crystal, symmetry, theory, volume per atom [Å³/atom]
HfCr₃MgN₅, P2₁/m, r2SCAN, 9.7
RaAgF6, P-1, r2SCAN+rVV10, 14.8
MoLi₃Cl₆, Cm, r2SCAN+D4, 20.1
In₂CdTe₂Se₂, C2, r2SCAN, 33.0
Na3FeO4, C2/c, r2SCAN+U, 10.9
Zn₃Na₂CsSb₃, P-62m, HSEsol, 30.3
TaLaN₃, Pmmm, r2SCAN, 13.6
Co₂LiSe₂, P-3m1, r2SCAN, 17.6